Formula	Symmetry	Case	Functional	Remark	Result
alpha-Al2O3	R-3c	Mo on Al's site, charge +3, no free-carrier scattering, 1e20 defects/cm³, averaged over directions	r2SCAN + T-matrix and Boltzmann transport	this method missed its lab check on dopants that give free carriers; the defect's scattering is probably a little low; may not be converged in the phonon mesh	loss of lattice thermal conductivity (LTC) at 300 K 34 %; extra thermal resistivity at T = 300 K 13 m K/kW
homogeneous gas-phase silylation step SiCl4 + SiH4 → SiH3SiCl3 + HCl	-	-	r2SCAN-D4//ωB97X-D3(BJ)	not checked against measurements	enthalpy change from reactants to products at 298 K 85.6 kJ/mol
gas-phase ionizing electron–SiCl3(NSi2H6) collision yielding SiCl3 + NSi2H6⁺ + 2e (fragment ion rearranged)	-	-	CCSD(T)//ωB97X-D3(BJ)	not checked against measurements	thermochemical onset at 0 K 10.82 eV
SiO2 on Si(001) (model 3)	-	Si atom (bonded to 1 H at 1.47 Å, 2 O at 1.62 to 1.76 Å and 1 Si at 2.31 Å; bonded to the added H; 0.2 Å into the Si from the interface) at interstitial H (charge +1; 0.5 Å into the amorphous SiO2 from the interface) in a stack	PBEsol ΔSCF on HSE06 geometries	atoms' shifts narrowly missed their lab check; one small model of the interface; includes a wider rearrangement of the stack; the frozen core made Si's shifts 12% too large in test molecules	Si 2p core-level shift relative to the same atom in the defect-free structure 0.50 eV; initial-state contribution to the Si 2p core-level shift relative to the same atom without the defect 0.64 eV; final-state contribution to the Si 2p core-level shift relative to the same atom without the defect -0.14 eV
monoclinic ZrO2	P2_1/c, monoclinic	zirconium-site vacancy, charge -1, spin 1/2, about C1 symmetry, nucleus: O with 2 Zr at 1.92 to 1.97 Å, 2.57 Å from the atom with the most spin	r2SCAN on HSE06 geometries	the state is in doubt; in a test radical the isotropic part was over 25% off the all-electron value	isotropic part of the ¹⁷O hyperfine tensor -6.31 MHz; ¹⁷O axial hyperfine parameter b with A∥ = a + 2b -4.43 MHz
amorphous InGaZnO4	-	O atom (neighbours Ga at 1.85 Å (which has 4 O), Ga at 1.86 Å (4 O), In at 2.13 Å (4 O); 2.95 Å from the defect) at an O vacancy (charge 0; the missing O was bonded to 3 In and 1 Ga; nearest metals In at 1.5 Å, In at 2.1 Å, Ga at 2.5 Å, In at 2.8 Å and Ga at 3.5 Å)	r2SCAN meta-GGA	such values missed their lab check; a learned potential made the glass	¹⁷O quadrupolar coupling constant C_Q 6.41 MHz; electric field gradient asymmetry parameter 0.39
(101) face of low cristobalite (SiO2) bearing 4.9 F atoms per nm²	-	etch step (*O)3SiF + CF4(g) → (*O)2SiF2 + *OCF3 (CF4 breaking the Si-O back bond), computational cell spanning 1.63 nm² in the surface plane	transition-state theory on HSE06-D3(BJ)//r2SCAN+rVV10	r2SCAN+rVV10 missed its lab check on barriers	decadic logarithm of the barrier-crossing frequency per vacant site in s⁻¹ from the gas at 1 Torr and 25 °C -58.7; decadic logarithm of the barrier-crossing frequency per vacant site in s⁻¹ from the gas at 1 Torr and 250 °C -32.5; decadic logarithm of the barrier-crossing frequency per vacant site in s⁻¹ from the gas at 1 Torr and 600 °C -18.3; log10 of the rate constant in s⁻¹ for passage from the adsorbed state through the TS at 25 °C -50.6
amorphous HfO2 with 6.7 OH per nm²	-	reaction [C5H7O2]* + Ru(EtCp)2 → EtCp* + [C5H7O2]Ru(EtCp)* (Ru(EtCp)2 = bis(ethylcyclopentadienyl)ruthenium) at a full inhibitor layer of acetylacetone (enol) (bound by Hacac + OH* → C5H7O2* + H2O; 3.3 per nm²), less one molecule per cell,, 1.19 nm² cell, gas at 10 Pa	transition-state theory on HSE06-D3(BJ)//r2SCAN+rVV10	not checked against measurements; crowded by its periodic images; from a constrained structure, not a true saddle; one patch of a glass that a learned potential made; with estimated vibrations	common logarithm of the forward reaction rate coefficient (per second, from the adsorbed state) at 250 °C -38.9
Si(100)(2×1) saturated with one OH/H pair per dimer (all OH on one side of the row)	-	reaction BuSH → SBu* + H* (by S-H scission, opening one of the surface's Si-Si bonds; BuSH = butanethiol), lateral cell area 1.18 nm², under 10 Pa of gas	transition-state theory on r2SCAN+rVV10	this method missed its lab check on sticking probabilities; the product can fall back, so it assumes a further step that takes 1 s; with estimated vibrations	log10 of the site-normalized net reaction rate in s⁻¹ at 150 °C, with competing channels neglected -13.9; log10 of the site-normalized net reaction rate in s⁻¹ at 250 °C, with competing channels neglected -11.8; log10 of the site-normalized net reaction rate in s⁻¹ at 350 °C, with competing channels neglected -11.8; log10 of the site-normalized net reaction rate in s⁻¹ at 450 °C, with competing channels neglected -12.3
tetragonal (P42/nmc) Hf0.5Zr0.5O2 with Fe on 6.25% of the cation sites and compensating vacancies on 1.56% of the O sites	-	stress-free, one quasi-random Hf15Zr15Fe2O63 cell	r2SCAN+rVV10	-	effective coordination number (ECN) of O 3.3; average first-shell bond length of O 2.127 Å
an isolated pair of neutral I and Ba atoms	-	lowest electronic state found, head-on collision, by centre-of-mass energy	scalar-relativistic ωB97M-V	not checked against measurements	minimum approach distance at an energy of 1 eV 2.316 Å; minimum approach distance at an energy of 3 eV 2.217 Å; minimum approach distance at an energy of 10 eV 2.006 Å; minimum approach distance at an energy of 30 eV 1.725 Å; minimum approach distance at an energy of 100 eV 1.356 Å; minimum approach distance at an energy of 300 eV 1.039 Å
1T-HfS2	-	gallium at the hafnium position	HSE06 hybrid DFT	not checked against measurements	maximum stable charge state 1 e; lower limit of the stable charge states -1 e